Computed values

formula & symmetry & system & theory & remark & result \\
\hline
kesterite-type CZGS & - & (110) biaxial strain, ε = +3% & GGA-PBEsol & - & strain energy 15.59 meV atom⁻¹; average of the two in-plane principal stresses (tension taken as positive) 4.463 GPa \\
scandium oxysulfide & P-3m1, no. 164 & uniaxially strained by -3% along [0001] & N12 & - & strain energy 7.642 meV atom⁻¹; longitudinal stress in uniaxial tension (+) or compression (−) -5.947 GPa \\
zinc(II) sulfide & P3m1, no. 156 & (10-10)-plane biaxial strain: -1.5%, cell clamped out of plane & DFT-LDA & - & strain energy 5.471 meV atom⁻¹; average of the two in-plane principal stresses (tension taken as positive) -3.224 GPa \\
Ag₅Sn & P-62m, no. 189 & (0001) biaxial strain, ε = +1% & r²SCAN+D3(BJ) & doubtful & strain energy 2.001 meV atom⁻¹ \\